Computed values

- a-HfO2 covered by Cd3Rh: DFT (r2SCAN) (remark: a learned potential made the glass) electrode work function (WF) after interface cleavage 3.793 eV, work of adhesion Wad for rigid separation 0.702 J/m²
- a-ZrO2 covered by AgHf: DFT (r2SCAN) (remark: a learned potential made the glass) electrode work function (WF) after interface cleavage 3.682 eV, work of adhesion Wad for rigid separation 2.639 J/m²
- a-ZrO2 covered by Ni3Ru: DFT (r2SCAN) (remark: a learned potential made the glass) electrode work function (WF) after interface cleavage 4.393 eV, work of adhesion Wad for rigid separation 2.073 J/m²
- a-HfO2 covered by FeIr: DFT (r2SCAN) (remark: a learned potential made the glass) electrode work function (WF) after interface cleavage 4.560 eV, work of adhesion Wad for rigid separation 2.095 J/m²
- a-HfO2 covered by Be3Au: DFT (r2SCAN) (remark: a learned potential made the glass) electrode work function (WF) after interface cleavage 4.101 eV, work of adhesion Wad for rigid separation 3.012 J/m²
- a-HfO2 covered by crystalline Pd3Mo: DFT (r2SCAN) (remark: a learned potential made the glass) electrode work function (WF) after interface cleavage 4.756 eV, work of adhesion Wad for rigid separation 1.709 J/m²
- a-HfO2 covered by crystalline ZrC, interfacial oxygen 7 nm⁻²: DFT (r2SCAN) (remark: a learned potential made the glass) electrode work function (WF) after interface cleavage 4.930 eV
- crystalline IrMo on amorphous ZrO2 with 7 O/nm² between them: DFT (r2SCAN) (remark: a learned potential made the glass) electrode work function (WF) after interface cleavage 6.127 eV, work of adhesion Wad for rigid separation 3.025 J/m²